DFT results

* MgCd$_3$STe$_3$(11$\bar{2}$0) (space group P3m1), film thickness 6.7 Å: N12-SX (remark: doubtful: it includes the strain energy of another functional's geometry) surface energy per unit area 0.20 J/m²
* Cs$_2$FeNiC$_6$N$_6$ (space group Fm$\bar{3}$m): DFT-r2SCAN a-axis length 10.21 Å
* CdIrAl$_2$ (space group Cmcm): DFT-PBEsol volume per atom 17.0 Å^3/atom
* Ba2YAg3Bi4 (space group P-4m2): DFT-r2SCAN average DOS within approximately ±0.4 eV of the Fermi level 0.400 states/eV per atom